Crystal & Symmetry & System & Theory & Remark & Result \\
\hline
neutral Ge–Sn bond hydrolysis in Ge(OH)$_3$–SnH$_3$ (GeSn cluster model) in water & - & associative reaction in pure water with 3 more waters included explicitly & B3LYP-D4/C-PCM & this method missed its lab check & Gibbs energy rise at 25 °C (between the two points that set ωB97M-V's barrier) 141.6 kJ/mol \\
amorphous In-Zn mixed oxide with a molar In-to-Zn ratio of 5:1 & - & O atom (bonded to 3 In and 1 Zn; 2.65 Å from the defect) at an O vacancy holding one H (charge +1; as H on metal; the missing O was bonded to 4 In; nearest metals In at 2.2 Å, In at 2.3 Å, In at 2.5 Å, In at 2.7 Å and Zn at 2.9 Å) & r²SCAN & not checked against measurements; a learned potential made the glass; without the cell's charged background, about 0.2 eV higher per unit of positive charge; with the core hole its sign may differ & initial-state O 1s binding-energy shift (relative to its element's mean in the defect-free film) 0.11 eV; initial-state O 1s binding-energy shift (relative to the same atom without the defect) -0.08 eV \\
amorphous In-Ga oxide (In:Ga = 1:1) & - & O atom (bonded to 3 In and 1 Ga; 2.94 Å from the defect) at interstitial H (charge -1; as a hydroxyl; nearest metals Ga at 2.5 Å, In at 2.6 Å, Ga at 2.8 Å, In at 3.2 Å and In at 3.3 Å) & LAK on r²SCAN geometries & such values missed their lab check; a learned potential made the glass; metals trap two of the electrons, and in HSE06 such forms are almost never as stable as charge +1 & quadrupole coupling C_Q of ¹⁷O -2.17 MHz \\
bare monoclinic ZrO2(-111) & - & surface Zr atom (bonded to 6 O, and to S of the adsorbate; 1.3 Å below the adsorbate-free surface's top heavy atom) beside reacted H2S (split into SH (on Zr) and H (on O)), coverage 0.75 per nm² & PBEsol ΔSCF on r²SCAN+rVV10 geometries & its lab check passed, but had no case like this; its calibration, in a metal, may not carry over; other products may be lower; less sure for a transition metal in a compound & core-level Zr 3d5/2 binding energy (from the vacuum level of the adsorbate-free surface, calibrated to one measured line) 186.26 eV \\
the gas-phase ligand exchange IrF6 + Al(CH3)3 → Ir(CH3)F5 + Al(CH3)2F & - & - & transition-state theory with Eckart tunneling on PW6B95-D3(BJ)//ωB97X-D3(BJ) & not checked against measurements; in ωB97M-V at 300 °C it's limited by collisions, so only an upper bound; overstated, as the saddle lies below the reactants; the pair may be trapped as a complex; strong spin-orbit coupling is left out & log10 of the rate constant in cm³ molecule⁻¹ s⁻¹ (100 °C, high-pressure limit) -9.5; log10 of the rate constant in cm³ molecule⁻¹ s⁻¹ (200 °C, high-pressure limit) -9.5; log10 of the rate constant in cm³ molecule⁻¹ s⁻¹ (300 °C, high-pressure limit) -9.4; log10 of the rate constant in cm³ molecule⁻¹ s⁻¹ (400 °C, high-pressure limit) -9.4 \\
otherwise H-covered 4H-SiC(0001) with bilayer steps & - & reaction SiH2(g) → SiH2* (addition to dangling bonds; the Si atom bridges the two sites) at two neighbouring atoms of a step's edge (bare C and bare C), 2.62 nm² cell & r²SCAN+rVV10 & - & length of the new Si-C bond in the product (shorter of two) 1.98 Å; length of the new Si-C bond in the product (longer of two) 1.98 Å \\
gas-phase dissociative electron attachment e⁻ + Sb(OMe)2 → Sb(OMe)⁻ + OCH3 & - & - & ωB97M-V//ωB97X-D3(BJ) & not checked against measurements & thermochemical threshold energy at 0 K 1.64 eV \\
bare C54-TiSi2(001) & - & C atom (bonded to 3 H and N; one of 4 alike) of intact adsorbed SiMe2(NMe2)2, coverage 0.64 per nm² & PBEsol ΔSCF on r²SCAN+rVV10 geometries & not checked against measurements; the thin slab distorts; the surface is metastable, as it has a lower form & core-level C 1s binding-energy shift (relative to C bonded to 3 H and N in gaseous SiMe2(NMe2)2, after adding the adsorbate-free surface's work function) -0.97 eV \\
amorphous Ga-Zn mixed oxide with a molar Ga-to-Zn ratio of 1:1 & - & O atom (bonded to 1 Ga and 3 Zn; 3.50 Å from the defect) at an O vacancy holding two H (charge +2; as one H on metal and a hydroxyl; the missing O was bonded to 2 Ga and 2 Zn; nearest metals Ga at 1.8 Å, Zn at 2.6 Å, Zn at 2.9 Å, Ga at 3.0 Å and Zn at 3.1 Å) & r²SCAN & not checked against measurements; a learned potential made the glass; without the cell's charged background, about 0.2 eV higher per unit of positive charge; with the core hole its sign may differ & initial-state O 1s binding-energy shift (relative to its element's mean in the defect-free film) 0.41 eV; initial-state O 1s binding-energy shift (relative to the same atom without the defect) 0.04 eV \\
clean Ru(0001) & - & butanethiol adsorbed, 1.01 nm² supercell & optB88-vdW//r²SCAN+rVV10 & not checked against measurements & molecular adsorption energy (negative if bound) -1.71 eV \\
dissociative electron ionisation of an isolated Mg(SiH$_3$)Cl molecule into MgCl⁺, neutral SiH$_3$ and 2 outgoing electrons & - & - & r²SCAN-D4//ωB97X-D3(BJ) & not checked against measurements & thermochemical threshold energy at 0 K 10.11 eV \\
Mg in place of one Si atom 4.5 Å below the Si-terminated CoSi2(111) surface & - & - & rev-vdW-DF2 & this method missed its lab check on pure metals; the thin clean slab is slightly more stable with its upper planes slid & substitution energy (Mg taken from solid Mg, Si returned to solid Si) 1.17 eV; segregation energy (from the like site 6.1 Å deep, negative if this site is favored) 0.01 eV \\
a-In–Ga–Zn–O with cation ratio In:Ga:Zn = 2:1:3 & - & O atom (bonded to 2 In and 1 Zn; 2.72 Å from the defect) at an O vacancy (charge +2; the missing O was bonded to 2 In and 1 Zn; nearest metals Zn at 2.1 Å, In at 2.2 Å, In at 2.3 Å, In at 3.3 Å and Zn at 3.5 Å) & LAK on r²SCAN geometries & such values missed their lab check; a learned potential made the glass & quadrupole coupling C_Q of ¹⁷O 5.41 MHz \\
gaseous Zr(OtBu)4 & - & name: tetrakis(tert-butoxo)zirconium & binary-encounter-Bethe (BEB) theory on Hartree-Fock orbitals with an ωB97M-V threshold & not checked against measurements; Hartree-Fock's electronic state may differ from DFT's & electron-impact ionization rate coefficient (Maxwellian electrons, kT = 2 eV) 7.9e-16 m³/s; electron-impact ionization rate coefficient (Maxwellian electrons, kT = 3 eV) 7.2e-15 m³/s; electron-impact ionization rate coefficient (Maxwellian electrons, kT = 5 eV) 5.4e-14 m³/s; electron-impact ionization rate coefficient (Maxwellian electrons, kT = 10 eV) 3.1e-13 m³/s \\
wurtzite gallium nitride & - & complex of O on the N site and interstitial F, charge state +1, total spin 1/2, approximate point group C1 & HSE & this charge is never the stable one & net spin on all the F atoms 0.06 electrons; net spin on all the Ga atoms -0.01 electrons; net spin on all the N atoms 0.95 electrons; net spin on all the O atoms 0.00 electrons \\
WO$_3$ (tungsten trioxide) & P2$_1$/c, #14 & H on the O site, Wyckoff site 4e with 2 W neighbors at an average distance of 1.91 Å, under the growth conditions most favorable to the defect, Δμ_H = -0.71 eV and Δμ_O = -2.3 eV relative to the elemental phases & r²SCAN with HSE06 band edges & a lower state may be missing; not checked against measurements & formation energy with Fermi level at valence band top (charge +1) -0.83 eV; formation energy with Fermi level in mid gap 0.72 eV \\